r2SCAN+rVV10 gives C14H10O6U (C2/m) an energy separation between the two highest valence bands of 0.09 eV.
r2SCAN gives orthorhombic CrTh3N6 (Cmc2_1, No. 36) an energy separation between the two highest valence bands of 0.04 eV.
r2SCAN+rVV10 predicts that CsBa2Br5 (P21/c) has an energy separation between the two highest valence bands of 0.00 eV.
r2SCAN gives RbK(BF4)2 (R-3m) an energy separation between the two highest valence bands of 0.00 eV.
r2SCAN+rVV10 predicts that trigonal Ag2CuBr3 (P3m1, No. 156) has an energy separation between the two highest valence bands of 0.00 eV.
r2SCAN+rVV10 gives rhombohedral Mg3SnCl8 (R-3m, No. 166) an energy separation between the two highest valence bands of 1.87 eV.
r2SCAN+rVV10 predicts that C14H14BrFO (P1) has an energy separation between the two highest valence bands of 0.07 eV.
r2SCAN+rVV10 predicts that orthorhombic Sr5SiSb2 (Pnma, No. 62) has an energy separation between the two highest valence bands of 0.00 eV.
r2SCAN+rVV10 predicts that cubic Cs2LaCuCl6 (Fm-3m, No. 225) has an energy separation between the two highest valence bands of 0.00 eV.
r2SCAN predicts that monoclinic PmSmTb2N4 (P2/m, No. 10) has an energy separation between the two highest valence bands of 0.00 eV.
r2SCAN+rVV10 gives Cs2SrH4 (I4/mmm) an energy separation between the two highest valence bands of 0.26 eV.
r2SCAN gives monoclinic Na2CdHfO4 (P2/m, No. 10) an energy separation between the two highest valence bands of 0.66 eV.
r2SCAN gives triclinic Na2HgPdF6 (P1, No. 1) an energy separation between the two highest valence bands of 0.18 eV.
r2SCAN gives rhombohedral lithium zirconium phosphate an energy separation between the two highest valence bands of 0.00 eV.
r2SCAN+rVV10 gives Te (P63mc) an energy separation between the two highest valence bands of 0.56 eV.
r2SCAN+rVV10 gives monoclinic LiIn5Cl6 (C2/m, No. 12) an energy separation between the two highest valence bands of 1.10 eV.